Calculated properties

Within DD-PBE0 on HSE06 geometries, W$_{Hf}$ in m-HfO$_{2}$ (charge -2, spin 1, about C1 symmetry, nucleus: Hf with 7 O at 2.04 to 2.32 Å, 2.87 Å from the atom with the most spin) (remark: hardly checked against measurements for such a metal; this charge is never the stable one; the isotropic part lacks core polarization) is found to have an isotropic hyperfine coupling constant of ¹⁷⁷Hf of -18.3 MHz and an axial part (A∥ − A$_{iso}$)/2 of the ¹⁷⁷Hf hyperfine tensor of -1.08 MHz.